[LAK] CrMo2Ta3N6 (P3m1, no. 156): density of states within about 0.4 eV of the Fermi level = 0.420 states/eV per atom
[PBE+D3(BJ)] ScB2As3 (P-6m2, no. 187): density of states within about 0.4 eV of the Fermi level = 0.436 states/eV per atom
[LDA] MoSeO4 (P2/m, no. 10), external pressure of 5 GPa: density of states within about 0.4 eV of the Fermi level = 0.452 states/eV per atom, largest spin moment on one atom = 0.914 μB
[PBE+D3(BJ)] WTe2 (Pmn21): density of states within about 0.4 eV of the Fermi level = 0.292 states/eV per atom
[GFN1-xTB (tight binding)] W3NbS8 (P-6m2, no. 187), biaxially strained by +1.2% in the (0001) plane (remark: doubtful: the average over energy may be far from the value at the Fermi level itself, and can even change the other way): density of states within about 0.4 eV of the Fermi level = 0.262 states/eV per atom
[GGA-PBEsol] HfSiCSn (Cm, no. 8), external pressure of 0.5 GPa: density of states within about 0.4 eV of the Fermi level = 0.512 states/eV per atom
[optB88-vdW] GePtS2Se2 (P3m1, no. 156) (remark: doubtful: the average over energy may be far from the value at the Fermi level itself, and can even change the other way): density of states within about 0.4 eV of the Fermi level = 0.180 states/eV per atom
[BLYP] W2SO9 (Cmmm, no. 65): density of states within about 0.4 eV of the Fermi level = 0.266 states/eV per atom
[r²SCAN+rVV10] Pt2SSe3 (Pm, no. 6) (remark: doubtful): density of states within about 0.4 eV of the Fermi level = 0.178 states/eV per atom
[AM05] α-Ti3C2Si: density of states within about 0.4 eV of the Fermi level = 0.311 states/eV per atom
[LDA] Ti4MgO8 (R-3m, no. 166), biaxially strained by +1.5% in the (0001) plane, cell otherwise fixed: density of states within about 0.4 eV of the Fermi level = 0.339 states/eV per atom, energy relative to the unstrained cell = 5.933 meV/atom, mean in-plane stress, positive in tension = 5.731 GPa
[GGA-PBE] goethite (HFeO2) (Pnma, no. 62), biaxially strained by +1.5% in the (001) plane, cell otherwise fixed (remark: not the ground state; doubtful): density of states within about 0.4 eV of the Fermi level = 0.658 states/eV per atom, spin polarisation near the Fermi level = -18.97 %, energy relative to the unstrained cell = 1.205 meV/atom
[revTPSS] WMo6C7 (P-6m2): density of states within about 0.4 eV of the Fermi level = 0.210 states/eV per atom
[TPSS] Pt2VSi3 (Pmc21, no. 26), biaxially strained by -1.2% in the (001) plane: density of states within about 0.4 eV of the Fermi level = 0.336 states/eV per atom
[r²SCAN] Mo2C (Pbcn), +3% uniaxial strain along [100]: density of states within about 0.4 eV of the Fermi level = 0.586 states/eV per atom
[GGA-PBEsol] Ti4LiNaO6 (P-3m1, no. 164): density of states within about 0.4 eV of the Fermi level = 0.340 states/eV per atom